Simulation summary

| Crystal | System | Method | Remark | Result |
|---|---|---|---|---|
| amorphous Ga-Zn-O with Ga:Zn = 2:1 | Ga atom (bonded to 4 O; 3.12 Å from the defect) at interstitial H (charge -1; as a hydroxyl; nearest metals Ga at 2.4 Å, Ga at 2.6 Å, Ga at 2.9 Å, Zn at 3.0 Å and Ga at 3.1 Å) | DFT-r2SCAN | such values missed their lab check; a learned potential made the glass; metals trap two of the electrons; the sign means little, as η is near 1 | ⁷¹Ga quadrupolar coupling constant C_Q 15.7 MHz; EFG asymmetry parameter η 0.91 |
| amorphous Ga-Zn-O with Ga:Zn = 5:1 | Ga atom (bonded to 4 O; 3.51 Å from the defect) at an O vacancy (charge +2; the missing O was bonded to 2 Ga and 2 Zn; nearest metals Ga at 2.2 Å, Ga at 2.4 Å, Zn at 2.5 Å, Zn at 2.8 Å and Ga at 3.4 Å) | DFT-r2SCAN | such values missed their lab check; a learned potential made the glass | ⁷¹Ga quadrupolar coupling constant C_Q 26.0 MHz; EFG asymmetry parameter η 0.22 |
| amorphous Ga-Zn-O with Ga:Zn = 1:1 | Ga atom (bonded to 4 O; 3.97 Å from the defect) at interstitial H (charge -1; as a hydroxyl; nearest metals Zn at 2.2 Å, Ga at 2.5 Å, Zn at 2.5 Å, Zn at 2.7 Å and Ga at 3.0 Å) | DFT-r2SCAN | such values missed their lab check; a learned potential made the glass; metals trap two of the electrons; the sign means little, as η is near 1 | ⁷¹Ga quadrupolar coupling constant C_Q -16.5 MHz; EFG asymmetry parameter η 0.93 |
| amorphous 2:3:1 indium-gallium-zinc oxide | Ga atom (neighbours O at 1.82, 1.83 and 1.86 Å; H at 1.64 Å; nearest metal Ga at 3.01 Å; 1.64 Å from the defect) at an O vacancy holding two H (charge +2; as one H on metal and a hydroxyl; the missing O was bonded to 1 In and 2 Ga; nearest metals Ga at 1.9 Å, In at 1.9 Å, Ga at 3.1 Å, Ga at 3.2 Å and Ga at 3.6 Å) | HSE06 on r2SCAN geometries | such values missed their lab check; a learned potential made the glass; includes a lasting rearrangement of the glass | ⁷¹Ga quadrupolar coupling constant C_Q 12.2 MHz; EFG asymmetry parameter η 0.27 |
| amorphous In-Ga-O with In:Ga = 1:5 | Ga atom (bonded to 4 O; 2.75 Å from the defect) at interstitial H (charge +1; as a hydroxyl; nearest metals Ga at 2.4 Å, Ga at 2.5 Å, Ga at 2.7 Å, Ga at 2.7 Å and In at 3.5 Å) | DFT-r2SCAN | such values missed their lab check; a learned potential made the glass; includes a lasting rearrangement of the glass | ⁷¹Ga quadrupolar coupling constant C_Q -16.0 MHz; EFG asymmetry parameter η 0.38 |
| amorphous In-Ga-O with In:Ga = 1:2 | Ga atom (bonded to 4 O; 3.97 Å from the defect) at interstitial H (charge -1; as a hydroxyl; nearest metals Ga at 2.3 Å, Ga at 2.5 Å, In at 2.5 Å, Ga at 2.9 Å and In at 3.0 Å) | HSE06 on r2SCAN geometries | such values missed their lab check; a learned potential made the glass; metals trap two of the electrons, and in HSE06 such forms are almost never as stable as charge +1; includes a lasting rearrangement of the glass | ⁷¹Ga quadrupolar coupling constant C_Q 15.1 MHz |
| amorphous In-Ga-Zn oxide (In:Ga:Zn = 1:4:1) | Ga atom (bonded to 4 O and 1 H; to 5 O without the defect; 1.82 Å from the defect) at an O vacancy holding one H (charge -1; as H on metal; the missing O was bonded to 1 In, 1 Ga and 1 Zn; nearest metals Zn at 2.2 Å, Ga at 2.2 Å, In at 2.5 Å, Ga at 2.8 Å and Zn at 3.1 Å) | LAK on r2SCAN geometries | such values missed their lab check; a learned potential made the glass; it may ionize in a larger cell; metals trap two of the electrons, and in HSE06 such forms are almost never as stable as charge +1 | ⁷¹Ga quadrupolar coupling constant C_Q -11.6 MHz |
| low-density a-InGaZnO4 model with ρ = 5.24 g·cm⁻³ | Ga atom (bonded to 4 O; 3.56 Å from the defect) at an O vacancy with one H 2.4 Å away (charge -1; as H on metal; the missing O was bonded to 1 Ga and 2 Zn; the metals nearest to the vacant site are Zn at 1.5 Å, Ga at 1.6 Å, Zn at 1.6 Å, Zn at 3.5 Å and Ga at 3.6 Å) | DFT-r2SCAN | such values missed their lab check; a learned potential made the glass; metals trap two of the electrons, and in HSE06 such forms are almost never as stable as charge +1 | ⁷¹Ga quadrupolar coupling constant C_Q 19.8 MHz; EFG asymmetry parameter η 0.78 |
| amorphous Ga2O3 | Ga atom (with a share of the trapped electrons; neighbours O at 1.88, 1.92 and 1.93 Å; nearest metal Ga at 2.78 Å; 1.42 Å from the defect) at an O vacancy (charge 0; the missing O was bonded to 3 Ga; nearest metals Ga at 1.4 Å, Ga at 1.7 Å, Ga at 2.5 Å, Ga at 3.3 Å and Ga at 3.4 Å) | LAK on r2SCAN geometries | such values missed their lab check; a learned potential made the glass | ⁷¹Ga quadrupolar coupling constant C_Q -24.2 MHz; EFG asymmetry parameter η 0.20 |
| amorphous 3:2:1 indium-gallium-zinc oxide | Ga atom (bonded to 4 O; 2.92 Å from the defect) at interstitial H (charge -1; as H on metal; nearest metals Ga at 1.6 Å, Ga at 2.9 Å, In at 3.0 Å, Zn at 3.5 Å and Ga at 3.5 Å) | LAK on r2SCAN geometries | such values missed their lab check; a learned potential made the glass; usually not the lowest form at this charge; the sign means little, as η is near 1 | ⁷¹Ga quadrupolar coupling constant C_Q 15.8 MHz |
| amorphous 1:3:2 indium-gallium-zinc oxide | Ga atom (bonded to 4 O; 2.82 Å from the defect) at interstitial H (charge -1; as a hydroxyl; nearest metals Ga at 2.3 Å, Zn at 2.4 Å, Zn at 2.7 Å, In at 2.8 Å and Ga at 2.8 Å) | DFT-r2SCAN | such values missed their lab check; a learned potential made the glass; metals trap two of the electrons, and in HSE06 such forms are almost never as stable as charge +1; includes a lasting rearrangement of the glass | ⁷¹Ga quadrupolar coupling constant C_Q -10.0 MHz; EFG asymmetry parameter η 0.82 |
| amorphous Ga-Zn-O with Ga:Zn = 1:2 | Ga atom (bonded to 4 O; 3.17 Å from the defect) at interstitial H (charge -1; as a hydroxyl; nearest metals Zn at 2.4 Å, Zn at 2.5 Å, Ga at 2.6 Å, Zn at 2.7 Å and Ga at 3.2 Å) | DFT-r2SCAN | such values missed their lab check; a learned potential made the glass; the structure isn't a minimum in HSE06; metals trap two of the electrons, and in HSE06 such forms are almost never as stable as charge +1; includes a lasting rearrangement of the glass | ⁷¹Ga quadrupolar coupling constant C_Q 9.2 MHz; EFG asymmetry parameter η 0.60 |
| amorphous In-Ga-Zn oxide (In:Ga:Zn = 1:2:1) | Ga atom (bonded to 4 O; 3.79 Å from the defect) at an O vacancy (charge +2; the missing O was bonded to 2 In, 1 Ga and 1 Zn; nearest metals In at 2.3 Å, In at 2.5 Å, Ga at 2.5 Å, Zn at 2.5 Å and In at 3.3 Å) | HSE06 on r2SCAN geometries | such values missed their lab check; a learned potential made the glass | ⁷¹Ga quadrupolar coupling constant C_Q 14.0 MHz |